DFT results

crystal; symmetry; system; functional; remark; result
Al4Ru3Ni; Im-3m; -; DFT-PBEsol; -; "density ρ 7.595 g cm⁻³; mean nearest-neighbour distance 2.555 Å; lattice parameter a 5.901 Å; average distance d_avg from Ru to the 8 nearest atoms 2.555 Å; average distance d_avg from Ni to the 8 nearest atoms 2.555 Å"
S phase (Al2CuMg); -; (001) surface, slab thickness = 14.1 Å; DFT-PBEsol; -; work function Φ 4.29 eV
Al2In3P2As3; Cm; -; SevenNet-l3i5 (machine-learned potential); -; ΔEf -0.36 eV per atom
palladium ditelluride(001) slab; Pa-3; slab thickness = 16.7 Å; DFT-PBE; -; "mean nearest-neighbour distance 2.741 Å; film thickness (nucleus to nucleus) 15.27 Å; separation of the closest pair of atoms 2.727 Å"
Mo4S5Se3; Pm; neutral Se on the S site (site 4 of 5), calculated in a cell of 24 atoms; DFT-HSE06; -; "theoretical largest gap near EF 1.166 eV; theoretical energy gap between occupied and unoccupied states 1.166 eV"
matlockite (PbFCl); P4/nmm; (100) surface, slab thickness = 10.2 Å; DFT-PBE; -; E_vac − E_VBM 6.43 eV
BaMg2N2; -; (110) film, about 11 Å thick (on the ordered crystal's own axes), with Sr for the outermost Ba; DFT-PBE; doubtful; work function Φ 2.95 eV
Al9MoNbTaTi4; Pmmm; -; MACE-MPA-0 (machine-learned potential); -; volume per atom 16.0 Å³/atom
AlGaCu(110) slab; F-43m; slab thickness = 10.1 Å; DFT-PBEsol; -; surface energy γ 1.24 J m⁻²
SrPtAs; P63/mmc; (11-20) surface, 6.4 Å film; DFT (LDA); -; work function Φ 3.91 eV
molybdenum dioxydibromide; Cc; 2D form, 1-layer; vdW-DF2; -; EA 5.96 eV
indium monobismuthide; P4/nmm; Sn replacing Bi, 12.5% Sn doping; DFT-PBEsol; -; DOS near EF (about ±0.4 eV) 0.393 states/eV per atom